Ni interstitial within a freestanding 2H-WSe2 monolayer
functional: dielectric-dependent range-separated hybrid r²SCAN
remark: the same atoms are lower as another defect; such values missed their lab check
acceptor ionization energy (0/-): 2.31 eV
(0/-) defect level below the bottom of the conduction band: 0.27 eV
ε(0/-1) − E_vac: -3.46 eV

InAs (indium arsenide), F_As, charge state +2, off-center F, free-carrier scattering neglected, defect concentration 1×10²⁰ cm⁻³, 300 K, RTA
functional: r²SCAN + T-matrix and Boltzmann transport
remark: this method missed its lab check on dopants that give free carriers; the defect's scattering is probably a little low; the host's gap nearly or wholly closes in this functional; rough, as a distortion around the defect is nearly unstable
cut-off frequency below which phonon modes account for 50% of the lattice heat conduction: 0.72 THz
phonon mean free path at 50% cumulative thermal conductivity: 220 nm

bimolecular gas-phase addition step BH3 + WO2Cl2 → WH(O)(BH2O)Cl2
functional: transition-state theory with Eckart tunneling on ωB97M-V//ωB97X-D3(BJ)
remark: not checked against measurements; in ωB97M-V at 300 °C it's limited by collisions, so only an upper bound; overstated, as the saddle lies below the reactants; may be far slower at low pressure
log₁₀[k∞(100 °C)/(cm³ molec⁻¹ s⁻¹)]: -9.2
log₁₀[k∞(200 °C)/(cm³ molec⁻¹ s⁻¹)]: -9.2
log₁₀[k∞(300 °C)/(cm³ molec⁻¹ s⁻¹)]: -9.1
log₁₀[k∞(400 °C)/(cm³ molec⁻¹ s⁻¹)]: -9.1

wurtzite Ga0.75Sc0.25N with Gd on 16.7% of the cation sites, stress-free, one quasi-random Ga28Sc12Gd8N48 cell, uniform polarization reversal through the layered hexagonal structure
functional: LDA
remark: not checked against measurements
energy barrier to polarisation reversal, ΔEb: 159.5 meV per formula unit
E_reversed − E_initial (dopants fixed in place): -4.5 meV per formula unit

amorphous In-Ga-Zn oxide (In:Ga:Zn = 2:2:1), O atom (bonded to 3 In; 3.63 Å from the defect) at interstitial H (charge -1; as a hydroxyl; nearest metals Ga at 2.3 Å, Ga at 2.8 Å, In at 2.9 Å, Zn at 2.9 Å and In at 3.3 Å)
functional: LAK on r²SCAN geometries
remark: such values missed their lab check; a learned potential made the glass; metals trap two of the electrons, and in HSE06 such forms are almost never as stable as charge +1; includes a lasting rearrangement of the glass
¹⁷O C_Q: 3.54 MHz

TiSi (titanium monosilicide) [Pnma], randomly distributed Ti_Si substitutional defects, c = 12.0/100 per lattice site, or 24% relative to Si sites only, static ions, directional average
functional: LDA + Kubo-Greenwood on PBEsol geometries
remark: not checked against measurements; may be somewhat high, as the method gives the perfect crystal a resistivity too; the host has few or slow carriers, so it may be off severalfold; run without spin, though such a defect may be magnetic; the lattice partly rebuilt itself on relaxing; a cell changed shape, which a film might not allow
residual resistivity ρ0: 178 μΩ cm
ρ_res/c (c = defect concentration): 15 μΩ cm per % of sites

isolated neutral Ga–Zr atom pair, spin-polarized (unrestricted), lowest state found
functional: scalar-relativistic r²SCAN
spin-squared expectation value ⟨S²⟩ at 0.3 Å: 3.75
spin-squared expectation value ⟨S²⟩ at 0.35 Å: 0.75
spin-squared expectation value ⟨S²⟩ at 0.4 Å: 0.89
spin-squared expectation value ⟨S²⟩ at 0.45 Å: 0.76
spin-squared expectation value ⟨S²⟩ at 0.5 Å: 0.76
spin-squared expectation value ⟨S²⟩ at 0.6 Å: 3.76

RuCpEt(CO)2 adsorbed on amorphous HfO2 with 6.7 OH per nm², coverage 0.84 per nm², intact
functional: r²SCAN+rVV10
remark: not checked against measurements; one small patch, and a learned potential made the glass
adsorbate binding energy Eb (more negative = stronger binding): -1.10 eV